[r2SCAN+rVV10] wurtzite-type GaN with strontium substituted on 25% and hafnium on 25% of the cation sites, stress-free, Ga₂₄Sr₁₂Hf₁₂N₄₈ SQS supercell, one configuration: average Born effective charge of N perpendicular to the c axis = -2.84 e, Z*_33(N), mean, with axis 3 along c = -2.94 e
[ωB97M-V/SMD//B3LYP-D4] the third transition state in the aqueous cleavage of the Si-N bond of Si(NH2)2(OH)-NH2 (a cluster model of silicon nitride) by water (helped by H3PO4), 3 further explicit waters, etchant at 1 mol/L, associative path; at this point: Si-N breaks: Wiberg bond index of the Si–N bond to the leaving group = 0.17, IAO atomic charge at the Si centre = 1.83 e, intrinsic atomic orbital (IAO) charge of the departing nitrogen = -0.83 e
[transition-state theory on r2SCAN-D4//PBE0-D3(BJ)] gas-phase reaction InMe2(NEtMe) → InHMe2 + MeN=CHMe (remark: not checked against measurements): log10 k∞ (s⁻¹) at 200 °C = -0.1, log10 k∞ (s⁻¹) at 300 °C = 2.2, log10 k∞ (s⁻¹) at 400 °C = 3.8
[PBEsol ΔSCF on r2SCAN+rVV10 geometries] adsorbate-free (111) surface of CoSi₂ with Si/Co/Si as its top three atomic layers, surface Co atom (bonded to 7 Si, and to Al of the adsorbate; 0.6 Å below the adsorbate-free surface's top heavy atom) beside intact adsorbed AlMe2Cl, surface coverage 0.91 nm⁻² (remark: its lab check passed, but had no case like this; its calibration, in a metal, may not carry over; at best metastable, as a reacted form is lower): Co 2p3/2 binding energy (referenced to the Fermi level, calibrated to one measured line) = 778.58 eV
[LC-ωPBE-D3(BJ)/SMD//B3LYP-D4] aqueous cleavage of the In-O bond of In(OH)2(H2O)-OSn(OH)3 (a cluster model of an oxide of In, Ga, Zn or Sn, such as IGZO or ITO) by OH⁻, with 3 extra water molecules treated explicitly, 1 mol L⁻¹ etchant, via hydrolysis (remark: this method missed its lab check; includes the metal's uptake of water; the metal may hold too few waters; forms with a further bridge, which can be much lower, were left out): G(reactant complex) − G(separated reactants) at 25 °C = -114.1 kJ mol⁻¹, ΔG_TS relative to the free reactants for In–O bond scission at 25 °C = -76.3 kJ mol⁻¹, Gibbs free energy of the product complex relative to the separated reactants at 25 °C = -85.8 kJ mol⁻¹
[ωB97M-V//r2SCAN+rVV10] adsorption system of BCl₂ on hydroxylated Al₂O₃(0001) (α phase), 15.3 bridging OH nm^-2, non-dissociative adsorption, θ = 0.73 nm⁻² (remark: not checked against measurements): E_ad (negative values indicate attraction to the surface) = -1.68 eV
[rev-vdW-DF2//r2SCAN+rVV10] clean Si(001)-2×1 with +3.0% in-plane biaxial strain, reaction P (adatom) + Si (top layer) → P (top layer) + Si (adatom) (an adatom's exchange into the top layer), lateral cell area of 2.51 nm² (remark: not checked against measurements; a bare dimer is flat rather than buckled in some state; its electronic state is in doubt; on this stretched face a flat dimer may be lower): reaction energy ΔE = -0.22 eV
[B2GP-PLYP-D3(BJ)//ωB97X-D3(BJ)] the gas-phase dissociative electron attachment e⁻ + InBr3(thf) → InBr2(thf)⁻ + Br, thf: tetrahydrofuran (remark: not checked against measurements): thermochemical threshold at 0 K = 0.55 eV
[r²SCAN] pentatitanium trisilicide (P6₃/mcm), zinc at the silicon position: μ(Zn) = 0.0 μB, relaxation volume ΔV_rel = 2.2 Å3, shortest zinc-titanium distance = 2.59 angstrom, shortest zinc-silicon distance = 2.99 angstrom
[r2SCAN-D4//ωB97X-D3(BJ)] gas-phase dissociative electron attachment e⁻ + AcOtBu → (CH3)3COCO + CH3⁻, parent molecule: tert-butyl acetate (remark: not checked against measurements): thermochemical threshold at 0 K = 3.73 eV
[r2SCAN+rVV10] otherwise H-terminated Si(110), reaction SiH3CH3(g) → SiH2CH3* + H* (dissociative adsorption; SiH2CH3 goes to the Ge atom and H to the Si atom) at two bonded surface atoms (bare Si and bare Ge), lateral cell area of 1.25 nm² (remark: this method missed its lab check on barriers): E_a (relative to the adsorbed state) = 0.47 eV, apparent activation energy (TS relative to the separated reactants) = -0.06 eV, reverse activation barrier E_a(rev) = 2.05 eV, overall activation energy, largest rise from any state to a later one = 0.47 eV
[LAK on r2SCAN geometries] amorphous InGaZnO4 of low density (5.24 g/cm³), O atom (bonded to 1 In and 2 Zn; 3.60 Å from the defect) at an O vacancy (charge 0; the missing O was bonded to 1 Ga and 3 Zn; nearest metals Ga at 1.6 Å, Zn at 1.7 Å, Zn at 2.5 Å, Zn at 2.6 Å and Zn at 3.7 Å) (remark: such values missed their lab check; a learned potential made the glass): C_Q(¹⁷O) = 3.50 MHz
[r2SCAN ΔSCF on r2SCAN+rVV10 geometries] amorphous SiO2 with 4.1 OH per nm², Cl atom (in a molecule with no bond to the surface; bonded to Si; one of 6 alike) of intact adsorbed Si2Cl6, coverage 0.69 per nm² (remark: its lab check passed, but had no case like this; one small patch, and a learned potential made the glass; the surface is metastable, as it has a lower form): Cl 2p3/2 binding energy (referenced to the vacuum level of the adsorbate-free surface, calibrated to one measured line) = 205.86 eV
[transition-state theory on r2SCAN+rVV10] bare W(110), MoOCl4 adsorbed on a full inhibitor layer of aniline (bound by aniline → C6H6N* + ½ H2; 2.0 per nm²), less one molecule per cell,, 1.48 nm² cell, gas at 10 Pa (remark: not checked against measurements; with estimated vibrations): log10 of the equilibrium fractional coverage by the intact molecule at 400 °C, ignoring reactions = 0.0
[ωB97M-V/SMD//B3LYP-D4] aqueous cleavage of the Si-O bond of Si(CH3)3-OSi(OH)3 (a cluster model of a silylated oxide or low-k film) by HF with HCl, 3 additional explicit water molecules, 1 M preassociated etchant, direct pathway without adduct formation (remark: this method missed its lab check): gas-phase electronic energy component of the Gibbs free energy of activation at 25 °C = 32.7 kJ mol⁻¹, continuum solvation contribution to ΔG‡ at 25 °C = -13.5 kJ mol⁻¹, ΔZPE‡ at 25 °C = 11.5 kJ mol⁻¹, thermal enthalpy contribution to the Gibbs free energy of activation at 25 °C = 0.0 kJ mol⁻¹, contribution of the entropy of activation to ΔG‡ at 25 °C (−TΔS‡) = 56.7 kJ mol⁻¹
[ωB97M(2)//PBE0-D3(BJ)] gas-phase reaction Si(OSiMe3)4 → Si(OSiMe3)3 + OSiMe3 (remark: not checked against measurements): bond dissociation energy at 298 K (as an enthalpy) = 609.2 kJ mol⁻¹
[HSE06 on r2SCAN geometries] amorphous indium zinc oxide with an atomic In:Zn ratio of 2:1, In atom (bonded to 6 O; 3.68 Å from the defect) at an O vacancy holding one H (charge +1; as H on metal; the missing O was bonded to 3 In and 1 Zn; nearest metals Zn at 2.2 Å, In at 2.2 Å, In at 2.3 Å, In at 2.3 Å and Zn at 3.4 Å) (remark: such values missed their lab check, which had only other elements; a learned potential made the glass): C_Q (e²qQ/h) of ¹¹⁵In = 230 MHz
[rev-vdW-DF2 on r2SCAN+rVV10 geometries] lone antimony atom on a free-standing one-layer 1H-MoSe₂ membrane with a small pore of two neighbouring missing Se columns (remark: not checked against measurements; leaving the opening costs more): ΔE‡ for passage through the sheet, relative to the landing site = 1.43 eV
[HSE06] Os-for-W substitution in a freestanding 2H-phase WS₂ monolayer (remark: such values missed their lab check): ε(+1/0) − E_v = 0.91 eV, E_c − ε(+1/0) = 1.45 eV, charge-state transition energy E(+1/0) on the absolute vacuum scale = -5.20 eV, ε(0/-1) − E_v = 2.36 eV, E_c − ε(0/-1) = 0.00 eV, charge-state transition energy E(0/-1) on the absolute vacuum scale = -3.75 eV
[r2SCAN-D4//ωB97X-D3(BJ)] gas-phase dissociative ionization e⁻ + WCp2H2 → WCp2H⁺ + H + 2 e⁻ (remark: not checked against measurements): thermochemical threshold at 0 K = 9.00 eV
[r2SCAN+rVV10] freestanding rutile-type GeO₂ (P42/mnm) nanosheet with (101) faces and a thickness of 7 cation layers, clean surface (remark: not checked against measurements): interlayer separation Δz between cation planes 1 and 2 (plane 1 at the surface, two-face average) = 2.407 angstrom, interlayer separation Δz between cation planes 2 and 3 (plane 1 at the surface, two-face average) = 2.417 angstrom, interlayer separation Δz between cation planes 3 and 4 (plane 1 at the surface, two-face average) = 2.406 angstrom
[RPBE//rev-vdW-DF2] reaction Ta(N(CH3)2)5* → Ta(CH3NCH2)(N(CH3)2)4* + H* on Si-terminated TaSi2(10-12) (remark: the barrier may be too low, as DFT didn't follow the whole path; the reactant is unbound in this method, so this means little; the top lies below the separated reactants or products): intrinsic activation energy of the surface step, from the adsorbed reactant = 0.02 eV
[r2SCAN+rVV10//rev-vdW-DF2] *CH₂CHCH₂ → *CH₂CCH₂ + *H on NiSi₂(111) (Si-terminated) (remark: the same calculation in rev-vdW-DF2 missed its lab check): intrinsic activation energy of the surface step, from the adsorbed reactant = 1.21 eV
[HSE06 ΔSCF on r2SCAN geometries] a-In–Ga–Zn–O with cation ratio In:Ga:Zn = 10:1:1, In atom (with a share of the trapped electrons; neighbours O at 2.07, 2.08 and 2.20 Å; nearest metal Zn at 3.06 Å; 2.7 Å from the defect) at interstitial H (charge -1; as a hydroxyl; nearest metals In at 2.6 Å, In at 2.6 Å, In at 2.6 Å, In at 2.7 Å and In at 3.4 Å) (remark: not checked against measurements; a learned potential made the glass; it may ionize in a larger cell; metals trap two of the electrons, and in HSE06 such forms are almost never as stable as charge +1; without the cell's charged background, about 0.2 eV higher per unit of positive charge): In 3d chemical shift in binding energy, referenced to the average of all In sites in the defect-free film = -0.90 eV